Simulation summary

Hf0.75V0.25O2 (P21/c, No. 14), configurationally random alloy by DFT-r2SCAN -> mean separation between nearest-neighbor hafnium and oxygen atoms 2.12 Å, mean separation between nearest-neighbor vanadium and oxygen atoms 1.98 Å